{"formula": "amorphous SiO₂ with 4.1 OH/nm²", "case": "reaction O-H* + Hf(OiPr)4 → O-Hf(OiPr)3* + iPrOH (Hf(OiPr)4 = tetraisopropoxohafnium) at a full inhibitor layer of acetic acid (bound by AcOH + OH* → C2H3O2* + H2O; 3.4 per nm²), less one molecule per cell,, 1.45 nm² cell, gas at 10 Pa", "xc": "transition-state theory on r²SCAN+rVV10", "remark": "not checked against measurements; one patch of a glass that a learned potential made; the separated products may be too high; the slab has a lower form; with estimated vibrations", "Arrhenius activation energy for desorption of the gaseous product at 250 °C [eV]": 0.86, "log10 of the prefactor of desorption of the gaseous product in s⁻¹ at 250 °C": 17.6, "250 °C desorption rate constant of the gaseous product, as log10(k/s⁻¹)": 9.3}
{"formula": "amorphous Si₃N₄ with surface densities of 4.3 NH₂ and 4.3 NH per nm²", "case": "reaction NH2* + MeSO3H → O3SMe* + NH3 (MeSO3H = methanesulfonic acid), 1.16 nm² cell, gas at 10 Pa", "xc": "transition-state theory on rev-vdW-DF2//r²SCAN+rVV10", "remark": "not checked against measurements; its edge-sharing tetrahedra may be unusually reactive; one patch of a glass that a learned potential made; the slab has a lower form", "Arrhenius activation energy for desorption of the gaseous product at 250 °C [eV]": 0.21, "250 °C desorption rate constant of the gaseous product, as log10(k/s⁻¹)": 12.5}